- bare bixbyite In2O3(111), surface In atom (bonded to 5 O, and to I of the adsorbate; 0.8 Å below the adsorbate-free surface's top heavy atom) beside reacted SiH2I2 (split into H2ISi (on O) and I (on In)), coverage 0.56 per nm²: HSE06 ΔSCF on r²SCAN+rVV10 geometries (remark: its lab check passed, but had no case like this; its calibration, in a metal, may not carry over; other products may be lower) EB(In 3d5/2) (adsorbate-free surface E_vac = 0, calibrated to one experimental line) 449.21 eV
- hydroxylated (0001) surface of α-Al2O3 with a bridging OH density of 15.3 nm⁻², In atom (bonded to 3 I, and to 3 O of the surface) of intact adsorbed InI3, adsorbed at a surface density of 0.73 × 10¹⁴ per cm²: HSE06 ΔSCF on r²SCAN+rVV10 geometries (remark: its lab check passed, but had no case like this; its calibration, in a metal, may not carry over) EB(In 3d5/2) (adsorbate-free surface E_vac = 0, calibrated to one experimental line) 449.19 eV
- pristine Cu(111), In atom (bonded to 3 C, and to 3 Cu of the surface) of intact adsorbed (3-dimethylaminopropyl)dimethylindium, adsorbed at a surface density of 1.14 × 10¹⁴ per cm²: RPBE ΔSCF on r²SCAN+rVV10 geometries (remark: its lab check passed, but had no case like this; partly dissociated, with a bond stretched by over 18%; its calibration, in a metal, may not carry over; at best metastable, as a reacted form is lower) In 3d5/2 binding energy (referenced to the Fermi level, calibrated to one measured line) 443.10 eV
- bare CoSi2(111) slab whose topmost trilayer is Si–Co–Si, In atom (bonded to 3 C, and to Co of the surface) of intact adsorbed InMe3, adsorbed at a surface density of 0.91 × 10¹⁴ per cm²: PBEsol ΔSCF on r²SCAN+rVV10 geometries (remark: its lab check passed, but had no case like this; its calibration, in a metal, may not carry over; at best metastable, as a reacted form is lower) In 3d5/2 binding energy (referenced to the Fermi level, calibrated to one measured line) 442.52 eV